{"compound": "La4TeSe3Cl4", "space_group": "Fmm2", "method": "DFT-r2SCAN", "remark": "doubtful: it includes the strain energy of another functional's geometry", "formation enthalpy [eV/atom]": -2.4}
{"compound": "Mn2CoSn3 intermetallic", "space_group": "Cmmm", "method": "DFT-r2SCAN", "formation enthalpy [eV/atom]": -0.1}
{"compound": "Sc4CS3", "space_group": "I4/mmm", "method": "WC", "remark": "doubtful: it includes the strain energy of another functional's geometry", "formation enthalpy [eV/atom]": -1.8}
{"compound": "ScAu2Zn", "space_group": "P4/mmm", "method": "DFT-HSE06", "remark": "doubtful: it includes the strain energy of another functional's geometry", "formation enthalpy [eV/atom]": -0.6}
{"compound": "CuBS2", "space_group": "P2_1", "method": "DFT-PBEsol", "formation enthalpy [eV/atom]": -0.3}
{"compound": "Nb2MoRu", "space_group": "Fm-3m", "method": "MS2", "formation enthalpy [eV/atom]": -0.2}
{"compound": "AuSn intermetallic", "space_group": "Pm-3m", "method": "DFT-r2SCAN", "formation enthalpy [eV/atom]": 0.1, "observed": "AuSn (hexagonal, P63/mmc): formation enthalpy -30.5 kJ/mol, or -0.158 eV/atom (298 K)"}
{"compound": "Ta2ZrC2Si", "space_group": "I4mm", "method": "DFT-PBEsol", "formation enthalpy [eV/atom]": -0.4}
{"compound": "Y2Fe2BC", "space_group": "Imma", "method": "r2SCAN+rVV10", "formation enthalpy [eV/atom]": -0.2}
{"compound": "copper mercury thallium telluride (CuHgTlTe3)", "space_group": "Cm", "method": "DFT-r2SCAN", "formation enthalpy [eV/atom]": -0.2}
{"compound": "Cu2Pt3 intermetallic", "space_group": "P-3m1", "method": "optB88-vdW", "remark": "doubtful: it includes the strain energy of another functional's geometry", "formation enthalpy [eV/atom]": 0.2}
{"compound": "Ba2NCl", "space_group": "R-3m", "method": "DFT-HSE06", "remark": "doubtful: it includes the strain energy of another functional's geometry", "formation enthalpy [eV/atom]": -1.4}
{"compound": "beryllium selenide", "space_group": "P4_2/mnm", "method": "DFT-PBEsol", "formation enthalpy [eV/atom]": -0.7}
{"compound": "barium titanate", "space_group": "P2_1/m", "method": "DFT (LDA)", "remark": "doubtful: it includes the strain energy of another functional's geometry", "formation enthalpy [eV/atom]": -3.4, "observed": "BaTiO3 (P4mm): formation enthalpy -1659.8 kJ/mol (298 K)"}
{"compound": "strontium iridium hydride (Sr2IrH5)", "space_group": "I4mm", "method": "SOGGA", "formation enthalpy [eV/atom]": -0.6}
{"compound": "In4Ga3Sb3As4", "space_group": "R3m", "method": "DFT-HSE06", "formation enthalpy [eV/atom]": -0.3}
{"compound": "NaAlI4", "space_group": "I-4", "method": "PET-OMat-S (machine-learned potential)", "formation enthalpy [eV/atom]": -1.0}
{"compound": "ZrW2C", "space_group": "P63/mmc", "method": "DFT-r2SCAN", "formation enthalpy [eV/atom]": 0.0}
{"compound": "cadmium actinium oxide (CdAc2O4)", "space_group": "I4/mmm", "method": "DFT-HSE06", "formation enthalpy [eV/atom]": -2.5}
{"compound": "cesium magnesium zinc arsenide (CsMg2Zn2As3)", "space_group": "Pmmm", "method": "PBEsol+D3(BJ)", "formation enthalpy [eV/atom]": -0.5}
{"compound": "NaSbS3", "space_group": "Cmc2_1", "method": "rVV10", "formation enthalpy [eV/atom]": -0.5}
{"compound": "Sn3Pt2S8Se2", "space_group": "P3m1", "method": "rVV10", "formation enthalpy [eV/atom]": -0.4}
{"compound": "CrN2", "space_group": "P63/mmc", "method": "DFT-PBEsol", "formation enthalpy [eV/atom]": -0.6}
{"compound": "aluminum gallium telluride (AlGaTe3)", "space_group": "Cmc2_1", "method": "r2SCAN+D3(BJ)", "formation enthalpy [eV/atom]": -0.4}
{"compound": "Ru2PtNi intermetallic", "space_group": "Pmmm", "method": "DFT-r2SCAN", "formation enthalpy [eV/atom]": 0.1}
{"compound": "CsRbLi4AsP", "space_group": "Pmm2", "method": "rSCAN", "formation enthalpy [eV/atom]": -0.7}
{"compound": "Sr2OI2", "space_group": "Ibam", "method": "DFT-PBEsol", "formation enthalpy [eV/atom]": -2.3}
{"compound": "BaPdAu2 intermetallic", "space_group": "R-3m", "method": "r2SCAN+SOC", "formation enthalpy [eV/atom]": -0.6}
{"compound": "ReAlPb", "space_group": "P4/nmm", "method": "DFT-PBEsol", "formation enthalpy [eV/atom]": 0.3}
{"compound": "Zn2Cd2SeTe3", "space_group": "Amm2", "method": "r2SCAN+SOC", "formation enthalpy [eV/atom]": -0.6}
{"compound": "Al4Sb3As", "space_group": "R-3m", "method": "DFT-PBEsol", "formation enthalpy [eV/atom]": 0.0}
{"compound": "Nb5Ru intermetallic", "space_group": "P4/mmm", "method": "PET-OMat-S (machine-learned potential)", "formation enthalpy [eV/atom]": -0.1}